V_O + 2H near the interface of a-Al2O3 on bixbyite In2O3(001) (within non-crystalline Al2O3, 1.2 Å from interface no. 1) was studied in HISS (remark: one site in one model; shallow levels aren't counted; the passivant doesn't stay bonded at the defect; includes a wider rearrangement of the stack; its depth differs with its charge), where its q_stable (E_F = E_VBM of bixbyite In2O3) equals 4 e and its stable defect charge at E_F − E_VBM = E_g in bixbyite In2O3 equals 2 e.